{"formula": "HfPtP2Cl2", "sg": "P2/m", "xc": "MACE-MPA-0 (machine-learned potential)", "heat of formation [eV/atom]": -0.6}
{"formula": "RuCoCuAl3", "sg": "Amm2", "case": "-2.4% uniaxial strain along [100]", "xc": "PBE", "density of electronic states g(E) within roughly 0.2 eV on either side of the Fermi level [states/eV per atom]": 0.432, "spin polarization near EF [%]": 0.56, "maximum site-projected spin moment [Bohr magnetons]": 0.305, "strain energy per atom [meV/atom]": 3.780, "tension-positive uniaxial stress [GPa]": -3.958}
{"formula": "LaO₆Pb₂Ta", "sg": "Fm3̄m", "xc": "LDA", "calculated energy gap [eV]": 1.5}
{"formula": "N₂SnZn", "sg": "Pmn2₁", "xc": "r²SCAN", "energy difference ΔE with respect to the Pna21 ordered configuration [meV/atom]": 98.43}
{"formula": "AlP₂Sc", "sg": "P3m1", "xc": "PBE", "ρ [g/cc]": 2.362, "mean nearest-neighbor separation [Å]": 2.430, "unit-cell parameter a [Å]": 4.032, "c-axis lattice parameter [Å]": 6.685, "average distance from the Sc site to its 4 nearest neighbors [Å]": 2.540}
{"formula": "KLiSe", "sg": "P4/nmm", "case": "-0.8% uniaxial deformation along [100]", "xc": "HSE06", "calculated lowest direct bandgap [eV]": 3.652}
{"formula": "S₄SeZn₅", "sg": "R3m", "xc": "PBEsol", "orientationally averaged effective hole mass (harmonic average) [m0]": 0.388}
{"formula": "AuHg", "sg": "P6₃/mmc", "xc": "PET-OMat-S (machine-learned potential)", "softest optical mode frequency at q = 0 (negative if unstable) [cm-1]": 59.46}
{"formula": "CuAu-ordered AlAs₂In", "case": "+0.8% uniaxial deformation along [110]", "xc": "PBEsol+D3", "V/N [A^3/atom]": 25}
{"formula": "Co₂NiSi₃V₃", "sg": "P3m1", "xc": "PBE", "magnetic moment [μ_B/atom]": 0.1}
{"formula": "vacancy-ordered double perovskite Cl₆Cs₂Te", "sg": "Fm3̄m", "case": "-1.6% uniaxial deformation along [110]", "xc": "RPBE+D3(BJ)", "calculated lowest direct bandgap [eV]": 2.877}
{"formula": "N₃Nb₂V", "sg": "P6̄m2", "xc": "PET-MAD-S 1.6 (machine-learned potential)", "V/N [A^3/atom]": 10}